Relaxed structures from a DFT study of interstitial F at the 90° Shockley partial in Si (Fd-3m)

They can include metastable forms and reference structures, such as a clean host or a free molecule. Learned potentials proposed many of the starting structures, and made any amorphous part.

The defect in the dipole's cell (FSi576, charge -1), relaxed in r2SCAN:
577
Lattice="18.8433 -18.9121 -0.0004 21.0148 18.9121 -0.0003 0 0 15.3992" pbc="T T T"
Si 16.458 -12.99 0.038
Si 23.086 -12.993 0.041
Si 18.672 -12.204 0.032
Si 25.258 -12.159 0.036
Si 11.929 -9.85 0.025
Si 7.477 -6.658 0.044
Si 9.705 -5.787 0.042
Si 30.717 5.79 0.037
Si 32.948 6.663 0.041
Si 26.257 9.054 -0.002
Si 28.497 9.854 0.023
Si 15.168 12.17 0.036
Si 21.754 12.212 0.034
Si 17.341 13.004 0.039
Si 23.97 12.999 0.043
Si 21.012 -16.152 0.09
Si 16.56 -15.349 0.076
Si 9.696 -3.372 0.063
Si 31.759 -2.874 0.135
Si 5.068 -2.747 0.1
Si 35.363 2.759 0.089
Si 8.652 2.897 0.125
Si 30.724 3.375 0.058
Si 4.345 3.567 0.094
Si 17.242 15.356 0.09
Si 23.872 15.358 0.083
Si 19.421 16.163 0.09
Si 4.745 -0.391 0.247
Si 37.965 -0.39 0.166
Si 2.49 0.404 0.174
Si 35.715 0.407 0.229
Si 9.097 0.619 0.526
Si 31.314 -0.594 0.587
Si 11.364 0.629 1.425
Si 29.054 -0.601 1.529
Si 15.745 -0.397 1.694
Si 24.65 0.406 1.745
Si 26.423 -3.586 1.83
Si 13.148 -3.474 1.821
Si 19.891 -3.542 1.836
Si 28.635 -2.89 1.819
Si 15.447 -2.741 1.82
Si 22.123 -2.734 1.834
Si 22.397 -0.384 1.78
Si 18.006 0.396 1.761
Si 18.29 2.745 1.819
Si 24.968 2.749 1.837
Si 11.78 2.911 1.784
Si 27.27 3.483 1.842
Si 13.995 3.596 1.804
Si 20.525 3.55 1.834
Si 14.057 5.935 1.845
Si 15.293 -9.839 1.922
Si 21.945 -9.845 1.918
Si 28.521 -9.798 1.871
Si 17.523 -9.055 1.914
Si 24.14 -9.038 1.911
Si 30.735 -6.787 1.874
Si 17.555 -6.693 1.875
Si 24.158 -6.695 1.874
Si 13.083 -5.855 1.875
Si 19.785 -5.9 1.871
Si 26.363 -5.924 1.859
Si 20.634 5.909 1.87
Si 27.338 5.862 1.885
Si 29.595 6.629 1.949
Si 16.262 6.704 1.867
Si 22.868 6.7 1.879
Si 9.689 6.798 1.863
Si 16.283 9.048 1.906
Si 22.9 9.063 1.917
Si 11.904 9.809 1.873
Si 25.132 9.847 1.927
Si 18.479 9.855 1.917
Si 17.702 -16.141 2.007
Si 19.898 -15.349 2.006
Si 13.094 -13.018 1.969
Si 19.79 -12.994 1.963
Si 15.32 -12.21 1.956
Si 21.986 -12.199 1.959
Si 10.813 -9.025 1.951
Si 10.827 -6.621 1.954
Si 32.915 -5.979 1.964
Si 6.319 -5.885 1.973
Si 32.856 -3.65 2.033
Si 6.246 -3.513 2.012
Si 34.986 -2.754 2.022
Si 8.467 -2.648 2.023
Si 31.966 2.655 2.012
Si 5.444 2.768 2.03
Si 34.183 3.523 1.999
Si 7.572 3.66 2.037
Si 7.511 5.991 1.967
Si 29.609 9.033 1.951
Si 18.442 12.209 1.958
Si 25.107 12.218 1.962
Si 20.64 13.003 1.965
Si 20.536 15.359 2.007
Si 22.735 16.152 2.015
Si 1.426 -0.399 2.093
Si 39.038 0.413 2.083
Si 34.643 -0.404 2.171
Si 5.811 0.421 2.198
Si 8.091 -0.31 2.384
Si 32.376 0.331 2.403
Si 12.378 -0.302 3.42
Si 28.027 0.31 3.514
Si 25.74 -0.388 3.644
Si 14.671 0.406 3.594
Si 25.416 -2.734 3.746
Si 12.026 -2.644 3.738
Si 19.075 -0.4 3.697
Si 21.326 0.41 3.709
Si 15.002 2.75 3.721
Si 17.225 3.54 3.748
Si 10.778 3.757 3.735
Si 18.638 -9.841 3.843
Si 25.226 -9.824 3.839
Si 14.167 -9.048 3.842
Si 20.852 -9.047 3.837
Si 27.423 -9.047 3.798
Si 14.195 -6.668 3.804
Si 20.88 -6.689 3.8
Si 27.422 -6.727 3.785
Si 29.641 -6.045 3.787
Si 16.448 -5.903 3.795
Si 23.094 -5.884 3.794
Si 29.648 -3.738 3.761
Si 16.547 -3.54 3.752
Si 23.195 -3.527 3.76
Si 18.805 -2.751 3.756
Si 28.389 2.654 3.762
Si 21.61 2.761 3.758
Si 23.869 3.549 3.766
Si 17.328 5.897 3.788
Si 23.971 5.911 3.803
Si 10.783 6.062 3.775
Si 13.002 6.739 3.775
Si 19.543 6.699 3.799
Si 26.225 6.678 3.813
Si 13.004 9.059 3.797
Si 19.573 9.057 3.837
Si 26.256 9.058 3.849
Si 15.201 9.835 3.836
Si 21.789 9.85 3.847
Si 21.016 -16.151 3.939
Si 16.563 -15.348 3.922
Si 16.461 -12.988 3.885
Si 23.087 -12.991 3.89
Si 18.675 -12.201 3.881
Si 25.259 -12.158 3.886
Si 11.928 -9.849 3.874
Si 7.474 -6.652 3.894
Si 9.705 -5.785 3.89
Si 9.697 -3.37 3.912
Si 35.367 2.762 3.933
Si 30.724 3.381 3.894
Si 4.347 3.569 3.943
Si 30.718 5.798 3.882
Si 32.948 6.665 3.887
Si 28.492 9.864 3.873
Si 15.169 12.168 3.882
Si 21.755 12.21 3.885
Si 17.342 13.003 3.888
Si 23.971 12.997 3.894
Si 17.244 15.356 3.935
Si 23.873 15.357 3.934
Si 19.422 16.164 3.938
Si 31.78 -2.877 3.966
Si 5.069 -2.749 3.951
Si 37.97 -0.388 4.01
Si 2.494 0.404 4.026
Si 8.651 2.897 3.975
Si 4.747 -0.392 4.099
Si 35.721 0.409 4.066
Si 31.327 -0.597 4.337
Si 9.095 0.619 4.377
Si 11.363 0.628 5.275
Si 29.079 -0.588 5.369
Si 15.745 -0.395 5.545
Si 22.402 -0.386 5.629
Si 18.004 0.397 5.615
Si 24.662 0.405 5.584
Si 11.781 2.91 5.634
Si 28.521 -9.798 5.719
Si 30.736 -6.787 5.718
Si 17.556 -6.692 5.724
Si 24.162 -6.69 5.723
Si 13.084 -5.851 5.724
Si 19.787 -5.901 5.72
Si 26.367 -5.917 5.705
Si 26.431 -3.577 5.675
Si 13.148 -3.472 5.671
Si 19.894 -3.542 5.684
Si 28.644 -2.878 5.657
Si 15.446 -2.74 5.67
Si 22.127 -2.734 5.681
Si 18.288 2.745 5.671
Si 24.974 2.751 5.685
Si 27.27 3.486 5.688
Si 13.995 3.595 5.654
Si 20.525 3.551 5.687
Si 14.057 5.934 5.696
Si 20.634 5.91 5.722
Si 27.338 5.866 5.735
Si 16.262 6.706 5.718
Si 22.866 6.7 5.733
Si 9.689 6.798 5.712
Si 11.905 9.81 5.72
Si 13.096 -13.012 5.815
Si 19.793 -12.991 5.811
Si 15.322 -12.207 5.803
Si 21.989 -12.196 5.808
Si 15.294 -9.837 5.771
Si 21.948 -9.842 5.767
Si 17.525 -9.054 5.763
Si 10.813 -9.02 5.798
Si 24.143 -9.034 5.759
Si 10.827 -6.617 5.803
Si 32.917 -5.982 5.813
Si 6.319 -5.886 5.826
Si 31.964 2.667 5.84
Si 34.184 3.529 5.841
Si 7.511 5.992 5.817
Si 29.593 6.645 5.788
Si 29.608 9.044 5.796
Si 16.282 9.05 5.759
Si 22.9 9.063 5.769
Si 25.132 9.847 5.78
Si 18.479 9.854 5.767
Si 18.442 12.207 5.807
Si 25.108 12.218 5.814
Si 20.64 13.003 5.816
Si 17.709 -16.139 5.852
Si 19.903 -15.347 5.855
Si 32.863 -3.654 5.871
Si 6.247 -3.513 5.864
Si 34.99 -2.752 5.867
Si 8.468 -2.648 5.874
Si 1.427 -0.398 5.943
Si 39.04 0.415 5.929
Si 5.443 2.769 5.88
Si 7.571 3.66 5.888
Si 20.536 15.359 5.856
Si 22.734 16.152 5.866
Si 34.643 -0.4 6.002
Si 5.811 0.422 6.05
Si 8.091 -0.31 6.236
Si 32.368 0.333 6.161
Si 12.377 -0.304 7.27
Si 28.017 0.322 7.32
Si 14.671 0.405 7.445
Si 19.082 -0.397 7.547
Si 25.732 -0.395 7.492
Si 27.421 -9.05 7.646
Si 20.88 -6.69 7.649
Si 27.42 -6.73 7.632
Si 29.639 -6.053 7.631
Si 16.451 -5.899 7.643
Si 23.092 -5.887 7.643
Si 29.639 -3.75 7.594
Si 16.55 -3.537 7.601
Si 23.194 -3.531 7.608
Si 18.809 -2.748 7.604
Si 25.414 -2.738 7.592
Si 12.024 -2.646 7.589
Si 21.333 0.411 7.559
Si 15.002 2.749 7.571
Si 28.396 2.665 7.606
Si 21.611 2.76 7.61
Si 17.223 3.54 7.599
Si 23.874 3.546 7.615
Si 10.778 3.758 7.584
Si 17.327 5.897 7.639
Si 10.783 6.064 7.625
Si 13.002 6.742 7.625
Si 13.003 9.063 7.647
Si 16.464 -12.982 7.733
Si 23.086 -12.992 7.74
Si 18.678 -12.199 7.73
Si 25.258 -12.158 7.735
Si 11.932 -9.839 7.721
Si 18.639 -9.84 7.693
Si 25.224 -9.825 7.689
Si 14.171 -9.042 7.691
Si 20.853 -9.048 7.686
Si 7.476 -6.655 7.746
Si 14.198 -6.663 7.653
Si 9.705 -5.786 7.742
Si 30.717 3.424 7.704
Si 30.716 5.825 7.719
Si 23.974 5.909 7.653
Si 19.542 6.7 7.651
Si 26.227 6.674 7.666
Si 32.955 6.678 7.731
Si 19.572 9.059 7.688
Si 26.257 9.055 7.701
Si 15.199 9.841 7.69
Si 21.787 9.851 7.698
Si 28.495 9.859 7.726
Si 15.165 12.177 7.738
Si 21.754 12.212 7.736
Si 17.342 13.001 7.738
Si 23.97 12.999 7.744
Si 21.013 -16.151 7.791
Si 16.574 -15.342 7.768
Si 9.696 -3.371 7.763
Si 31.77 -2.886 7.792
Si 5.068 -2.748 7.801
Si 35.377 2.776 7.772
Si 8.652 2.897 7.825
Si 4.345 3.568 7.795
Si 17.245 15.353 7.778
Si 23.872 15.358 7.785
Si 19.423 16.163 7.789
Si 37.974 -0.388 7.858
Si 2.49 0.404 7.879
Si 35.726 0.421 7.895
Si 4.745 -0.391 7.95
Si 31.239 -0.616 8.054
Si 9.097 0.619 8.226
Si 11.363 0.629 9.125
Si 29.024 -0.617 9.179
Si 15.745 -0.397 9.395
Si 24.668 0.403 9.44
Si 26.42 -3.595 9.521
Si 13.148 -3.474 9.522
Si 19.896 -3.538 9.533
Si 28.632 -2.904 9.496
Si 15.447 -2.742 9.521
Si 22.129 -2.731 9.528
Si 22.41 -0.38 9.481
Si 18.006 0.395 9.464
Si 18.29 2.745 9.521
Si 24.972 2.746 9.539
Si 11.78 2.911 9.483
Si 27.278 3.476 9.54
Si 13.995 3.597 9.504
Si 20.524 3.551 9.537
Si 14.056 5.936 9.545
Si 15.302 -9.823 9.621
Si 21.943 -9.846 9.617
Si 28.521 -9.796 9.568
Si 17.531 -9.046 9.613
Si 24.139 -9.041 9.609
Si 30.731 -6.78 9.57
Si 17.56 -6.686 9.574
Si 24.155 -6.698 9.572
Si 13.083 -5.854 9.575
Si 19.79 -5.896 9.569
Si 26.36 -5.931 9.554
Si 32.504 0.463 9.605
Si 32.005 2.774 9.618
Si 20.634 5.909 9.572
Si 27.342 5.857 9.586
Si 29.598 6.629 9.648
Si 16.261 6.706 9.568
Si 22.868 6.7 9.582
Si 9.689 6.8 9.561
Si 16.281 9.05 9.608
Si 22.9 9.063 9.618
Si 11.904 9.814 9.571
Si 25.132 9.847 9.629
Si 18.478 9.856 9.618
Si 17.699 -16.139 9.707
Si 19.897 -15.349 9.707
Si 13.112 -12.975 9.664
Si 19.788 -12.994 9.663
Si 15.338 -12.188 9.653
Si 21.985 -12.2 9.658
Si 10.815 -9.024 9.651
Si 10.827 -6.62 9.654
Si 32.906 -5.959 9.666
Si 6.32 -5.886 9.676
Si 32.845 -3.618 9.718
Si 6.247 -3.513 9.714
Si 34.988 -2.763 9.711
Si 8.467 -2.648 9.724
Si 5.443 2.769 9.73
Si 34.228 3.581 9.68
Si 7.572 3.661 9.737
Si 7.511 5.992 9.666
Si 29.61 9.033 9.652
Si 18.44 12.21 9.659
Si 25.108 12.218 9.664
Si 20.639 13.005 9.666
Si 20.534 15.361 9.709
Si 22.733 16.152 9.717
Si 1.419 -0.398 9.796
Si 34.681 -0.411 9.847
Si 39.026 0.414 9.786
Si 5.813 0.422 9.9
Si 8.092 -0.31 10.085
Si 12.378 -0.303 11.12
F 31.395 0.266 11.114
Si 28.054 0.296 11.194
Si 25.758 -0.403 11.339
Si 14.67 0.406 11.294
Si 25.415 -2.748 11.44
Si 12.026 -2.645 11.438
Si 19.079 -0.402 11.398
Si 21.331 0.409 11.406
Si 15.002 2.749 11.421
Si 17.224 3.54 11.448
Si 10.778 3.759 11.434
Si 18.638 -9.841 11.543
Si 25.222 -9.828 11.539
Si 27.419 -9.053 11.496
Si 14.169 -9.046 11.543
Si 20.851 -9.049 11.537
Si 14.197 -6.667 11.505
Si 20.879 -6.69 11.499
Si 27.412 -6.735 11.484
Si 29.63 -6.053 11.485
Si 16.449 -5.902 11.495
Si 23.093 -5.887 11.492
Si 29.614 -3.748 11.46
Si 16.549 -3.54 11.452
Si 23.192 -3.53 11.455
Si 18.808 -2.751 11.455
Si 28.409 2.643 11.455
Si 21.613 2.76 11.458
Si 23.872 3.548 11.466
Si 17.327 5.897 11.487
Si 23.975 5.91 11.503
Si 10.783 6.064 11.475
Si 13.001 6.742 11.475
Si 19.541 6.7 11.5
Si 26.23 6.675 11.513
Si 13.001 9.063 11.497
Si 19.572 9.059 11.537
Si 26.258 9.056 11.549
Si 15.197 9.843 11.535
Si 21.788 9.851 11.547
Si 21.012 -16.152 11.64
Si 16.561 -15.345 11.624
Si 16.459 -12.985 11.587
Si 23.085 -12.993 11.59
Si 18.675 -12.201 11.582
Si 25.257 -12.16 11.585
Si 11.93 -9.846 11.575
Si 7.476 -6.656 11.596
Si 9.706 -5.787 11.591
Si 9.697 -3.371 11.613
Si 35.357 2.78 11.634
Si 30.751 3.36 11.576
Si 4.344 3.567 11.644
Si 30.732 5.789 11.574
Si 32.955 6.671 11.589
Si 28.496 9.857 11.576
Si 15.162 12.18 11.583
Si 21.754 12.212 11.585
Si 17.338 13.007 11.588
Si 23.97 12.998 11.593
Si 17.238 15.361 11.639
Si 23.872 15.358 11.634
Si 19.416 16.167 11.639
Si 31.752 -2.904 11.68
Si 5.069 -2.748 11.651
Si 37.945 -0.386 11.711
Si 2.49 0.404 11.726
Si 8.652 2.898 11.675
Si 4.745 -0.391 11.799
Si 35.683 0.425 11.779
Si 9.096 0.62 12.076
Si 31.183 -0.786 12.504
Si 11.363 0.629 12.974
Si 28.923 -0.662 13.14
Si 15.744 -0.395 13.244
Si 22.41 -0.389 13.324
Si 18.003 0.396 13.313
Si 24.674 0.402 13.278
Si 11.78 2.911 13.333
Si 28.519 -9.797 13.42
Si 30.729 -6.783 13.421
Si 17.555 -6.694 13.424
Si 24.144 -6.709 13.424
Si 26.346 -5.95 13.409
Si 13.084 -5.853 13.425
Si 19.786 -5.903 13.42
Si 26.378 -3.621 13.382
Si 13.149 -3.473 13.371
Si 19.894 -3.544 13.383
Si 28.582 -2.955 13.378
Si 15.447 -2.741 13.37
Si 22.128 -2.737 13.379
Si 18.288 2.744 13.37
Si 24.981 2.748 13.38
Si 27.281 3.479 13.384
Si 13.995 3.597 13.353
Si 20.525 3.551 13.384
Si 14.056 5.936 13.395
Si 20.634 5.91 13.42
Si 27.345 5.858 13.432
Si 16.261 6.706 13.416
Si 22.867 6.7 13.43
Si 9.688 6.799 13.412
Si 11.902 9.812 13.42
Si 13.092 -13.015 13.52
Si 19.787 -12.996 13.513
Si 15.319 -12.211 13.507
Si 21.984 -12.203 13.509
Si 21.94 -9.851 13.467
Si 15.292 -9.84 13.473
Si 17.523 -9.057 13.464
Si 10.814 -9.024 13.501
Si 24.134 -9.048 13.46
Si 10.827 -6.62 13.504
Si 32.909 -5.979 13.519
Si 6.32 -5.886 13.525
Si 7.51 5.992 13.517
Si 29.605 6.619 13.494
Si 29.614 9.027 13.497
Si 16.281 9.051 13.455
Si 22.9 9.063 13.467
Si 25.133 9.847 13.478
Si 18.478 9.857 13.465
Si 18.44 12.212 13.507
Si 25.108 12.218 13.513
Si 20.638 13.005 13.514
Si 17.699 -16.141 13.558
Si 19.895 -15.351 13.556
Si 32.847 -3.648 13.601
Si 6.247 -3.514 13.563
Si 34.98 -2.756 13.574
Si 8.468 -2.648 13.573
Si 1.416 -0.398 13.641
Si 39.023 0.413 13.632
Si 31.957 2.657 13.563
Si 5.443 2.769 13.579
Si 34.181 3.524 13.554
Si 7.571 3.661 13.587
Si 20.534 15.361 13.557
Si 22.732 16.153 13.565
Si 34.639 -0.407 13.731
Si 5.812 0.422 13.748
Si 8.091 -0.31 13.935
Si 32.387 0.355 14.062
Si 12.376 -0.304 14.969
Si 27.989 0.317 15.095
Si 14.67 0.405 15.144
Si 19.081 -0.398 15.242
Si 25.711 -0.4 15.204
Si 27.421 -9.051 15.349
Si 27.418 -6.732 15.338
Si 29.638 -6.054 15.341
Si 16.449 -5.902 15.344
Si 23.088 -5.891 15.346
Si 29.632 -3.749 15.319
Si 16.55 -3.539 15.301
Si 23.184 -3.534 15.313
Si 18.809 -2.75 15.303
Si 25.401 -2.746 15.302
Si 12.024 -2.646 15.288
Si 21.334 0.409 15.252
Si 15.002 2.749 15.27
Si 28.392 2.661 15.31
Si 21.612 2.759 15.306
Si 17.223 3.54 15.297
Si 23.876 3.546 15.31
Si 10.778 3.758 15.284
Si 17.327 5.898 15.336
Si 23.976 5.909 15.349
Si 10.783 6.063 15.324
Si 13.001 6.742 15.324
Si 19.542 6.701 15.348
Si 13.002 9.062 15.346
Si 18.635 -9.844 15.394
Si 25.224 -9.826 15.39
Si 20.849 -9.051 15.387
Si 14.167 -9.049 15.393
Si 14.196 -6.668 15.354
Si 20.876 -6.694 15.351
Si 26.23 6.674 15.361
Si 19.572 9.06 15.386
Si 15.199 9.836 15.386
Si 21.787 9.852 15.396
